Task: estimate the MACE-MPA-0 (machine-learned potential) result for monoclinic GaRuFe (P2_1/m, monoclinic).
Answer: ΔE vs. Amm2 order -52.86 meV atom⁻¹

Task: estimate the SCAN result for rhombohedral Au3La3Sb2AsH3 (R3, rhombohedral).
Answer: volume per atom 20 Å3/atom

Q: What does mTASK give for rhombohedral Sb2AsTe (R-3m, rhombohedral)?
A: The density of electronic states g(E) within roughly 0.4 eV on either side of the Fermi level is 0.475 states/eV per atom.

Q: What does r2SCAN meta-GGA give for monoclinic InBi2Se4Cl (C2/m, monoclinic) (remark: doubtful: it relaxed to a cell whose proportions differ from the given one's by over 8%)?
A: The min. optical phonon freq. at Γ (imag. as negative) is 31.98 cm⁻¹.

Task: estimate the GGA-PBEsol result for tetragonal TaRuPb2O6 (P4/mmm, tetragonal) (5 GPa).
Answer: magnetic moment per atom 0.1 μ_B/atom

Q: What does PET-OMat-S (machine-learned potential) give for Rb2NiBrCl2I (Amm2)?
A: The E_form is -1.3 eV/atom.

Q: What does HSE06 hybrid DFT give for rhombohedral TiIn2RbCl6 (R3, rhombohedral) (biaxial ε∥ = -1.5%, (0001) plane)?
A: The magnetic moment per atom is 0.1 μ_B/atom.

Q: What does TM give for MnFe4 (C2/m) (+3.6% biaxial strain in the (001) plane)?
A: The density of electronic states g(E) within roughly 0.2 eV on either side of the Fermi level is 0.751 states/eV per atom, the near-EF spin polarization is 31.66 % and the maximum local spin moment is 2.321 Bohr magnetons.

Q: What does r²SCAN+rVV10 give for trigonal ordered SnS0.75Se0.25Te (P3m1, trigonal)?
A: The density is 6.016 g cm⁻³, the average nearest-neighbour interatomic distance is 2.878 Å, the unit-cell parameter a is 3.925 Å, the lattice constant c is 24.01 Å and the mean distance d_avg of the 6 nearest atoms from the Sn site is 2.901 Å.

Task: estimate the r2SCAN meta-GGA result for CuScSeTe (R3m) (-1.5% uniaxial strain along [11-20]).
Answer: mean transverse strain ε_trans 0.604 %

Task: estimate the GFN1-xTB (tight binding) result for Ge13C3 (R3m).
Answer: density of electronic states g(E) within roughly 0.4 eV on either side of the Fermi level 0.110 states/eV per atom

Task: estimate the DFT-LDA result for In3GaSe3S (Cm).
Answer: average electron effective mass 0.11 m_e

Q: What does r²SCAN+rVV10 give for In2SSeTe (Pm)?
A: The computed minimum vertical band gap is 0.643 eV.

Task: estimate the GGA-PBEsol result for monoclinic In4Fe3 (C2/m, monoclinic) (8 GPa).
Answer: magnetic moment per atom 0.0 μ_B/atom

Task: estimate the GGA-PBEsol result for LiUO3 (R-3c).
Answer: magnetic moment per atom 0.2 μ_B/atom

Q: What does r2SCAN meta-GGA give for TiGe2 (I4/mmm)?
A: The density of electronic states g(E) within roughly 0.2 eV on either side of the Fermi level is 0.871 states/eV per atom and the average Fermi velocity is 4.572 10⁵ m/s.

Q: What does r²SCAN+D3(BJ) give for trigonal Ti4GeSe10 (P-3m1, trigonal)?
A: The E_form is -1.1 eV/atom.

Q: What does r2SCAN meta-GGA give for orthorhombic InTi3O (Cmcm, orthorhombic) (6 GPa)?
A: The density of electronic states g(E) within roughly 0.2 eV on either side of the Fermi level is 0.539 states/eV per atom.

Task: estimate the LDA+SOC result for YbPd2Pt (P4/mmm).
Answer: E_form -0.7 eV/atom

Task: estimate the HSE06 hybrid DFT result for tetragonal TaCs3Se4 (I-42m, tetragonal).
Answer: volume per atom 51 Å3/atom

Task: estimate the r2SCAN meta-GGA result for tetragonal Ga2ZnCoSr (P4/mmm, tetragonal).
Answer: unit-cell parameter a 4.567 Å, lattice constant c 4.697 Å, density 5.956 g cm⁻³ and average nearest-neighbour interatomic distance 2.486 Å

Q: What does sX-LDA give for tetragonal TiRaLi2Se4 (I-42m, tetragonal)?
A: The computed minimum vertical band gap is 2.487 eV and the harmonic average of the effective mass of holes over crystal directions is 0.700 m_e.

Q: What does HISS give for UAgCu4 (F-43m) (remark: not the ground state)?
A: The magnetic moment per atom is 0.3 μ_B/atom.

Task: estimate the HSE06 hybrid DFT result for Hg5ZnS3Se3 (P3m1).
Answer: computed band-gap energy 0.2 eV

Q: What does r2SCAN meta-GGA give for MnGaB (Cmmm)?
A: The density of electronic states g(E) within roughly 0.2 eV on either side of the Fermi level is 0.365 states/eV per atom.

Q: What does GGA-PBEsol give for Zr5Co2SiGe3 (P3m1)?
A: The E_form is -0.3 eV/atom.

Q: What does GLLB-SC give for cubic magnesium silicide (ε_[111] = +0.8%, uniaxial)?
A: The computed band-gap energy is 0.6 eV.
Experiment gives unstrained Mg2Si (antifluorite, Fm-3m) a band gap of 0.77 eV (0 K).

Task: estimate the PET-OMat-S (machine-learned potential) result for monoclinic W3Ti5C2N2 (C2, monoclinic) (remark: without LO-TO splitting).
Answer: maximum zone-center phonon frequency (no LO-TO splitting) 748 cm⁻¹

Task: estimate the DFT-LDA result for tetragonal LiPt3Sr2Sb4 (P-4m2, tetragonal).
Answer: computed band-gap energy 0.0 eV

Q: What does TASK give for monoclinic C6H11F6N2P (P2_1/c, monoclinic) (2 GPa) (remark: doubtful)?
A: The harmonic average of the effective mass of holes over crystal directions is 7.079 m_e.

Q: What does MACE-MPA-0 (machine-learned potential) give for Mg2BiSbO6 (R-3)?
A: The elastic modulus C44 is 62.72 GPa, the Poisson's ratio (Hill) is 0.289, the isotropic aggregate VP is 6.162 km s⁻¹, the polycrystalline transverse sound velocity is 3.358 km s⁻¹ and the θD^el is 474.3 K.

Task: estimate the MACE-MPA-0 (machine-learned potential) result for cubic RuRb2I6 (Fm-3m, cubic).
Answer: volume per atom 42 Å3/atom